With r2SCAN+D3(BJ), we obtain for a sheet of ZrSn3Se8 in P-3m1 (2 layers) an energy of cleavage of 0.33 J m-2.

Calculations on an isolated sheet of I1 P1 Zr1 in P3m1 (1 layer) with DFT-LDA yield an energy of cleavage of 0.31 J m-2.

Calculations on an isolated sheet of ordered GaSe0.5S0.5 in P3m1 (4 layers) with r2SCAN+D3(BJ) yield an energy of cleavage of 0.28 J m-2.

With SevenNet-l3i5+D3(BJ) (machine-learned potential), we obtain for a sheet of Hf3Zr2S10 in C2/m (2 layers) an energy of cleavage of 0.40 J m-2.